DFT results

PbMgAsO4F [C2/c], on the lattice of CaMgAsO4F | r2SCAN | harmonic average of the effective mass of holes over crystal directions 1.567 m₀
trigonal mercuric selenide [P3221], +1.6% uniaxial strain parallel to [1-100] | r2SCAN (remark: doubtful: two programs disagree under PBEsol) | harmonic average of the effective mass of holes over crystal directions 1.033 m₀; vs measured: unstrained HgSe (zinc blende, F-43m): hole mass = 0.78 m_e